Calculated properties

Within r²SCAN+rVV10, Mo(NtBu)2(NMe2)2 adsorbed on TiN(111), with a full layer of O in the places of the next N, and H on one O in three (not dissociated, surface concentration 0.62E14 cm-2) (remark: an idealized termination; at best metastable, as a reacted form is lower in r2SCAN+rVV10) is found to have a smallest interatomic distance between non-bonded adsorbate H and surface Ti atoms of 3.18 angstrom.